Computed values

An O atom (in C9H24N3O3Zr; bonded to H and O) of the adsorbed product of the step O-Zr(NEtMe)3* + O3 → O-Zr(NEtMe)2(NMeCHMe-OOOH)* (earlier: Zr(NEtMe)4 binds at O-H and loses NEtMe as HNEtMe) on α-cristobalite SiO2(101) surface with 4.9 single silanol groups per nm² (0.61 nm⁻² coverage) was studied in HSE06 ΔSCF on r²SCAN+rVV10 geometries (remark: not checked against measurements; the product may have lower forms; less sure, as electrons probably drifted into a level that the hole pulls down), where its core-level O 1s binding-energy shift (relative to O bonded to O in gaseous O3) equals -2.13 eV. Within RPBE on rescaled r²SCAN geometries, a free-standing [100] NW (diameter 2.1 nm) of PtAl intermetallic (P213) (116-atom Al58Pt58 repeat unit) (remark: not checked against measurements) is found to have an excess energy over the bulk crystal (0 K) of 0.258 eV/atom and an excess energy per nominal surface area (0 K) of 1.45 J/m².